We ran HSE06 on r2SCAN geometries on the nearest metal to an H on metal at an O vacancy holding two H (charge 0) in amorphous oxide of Ga and Zn in the atomic ratio 1:1 (remark: such values missed their lab check; a learned potential made the glass; some sites include a lasting rearrangement of the glass) and found that its maximum absolute ⁷¹Ga quadrupolar coupling constant C_Q among 9 sites where that atom is Ga is 33.1 MHz, its 1σ dispersion of the absolute quadrupole coupling constant C_Q of gallium-71 over 9 sites occupied by gallium is 7.4 MHz, its mean magnitude of the ⁷¹Ga quadrupole coupling constant C_Q over the 6 sites bonded to 3 O and 1 H is 21.0 MHz and its mean magnitude of the ⁷¹Ga quadrupole coupling constant C_Q over the 3 sites bonded to 4 O and 1 H is 19.6 MHz.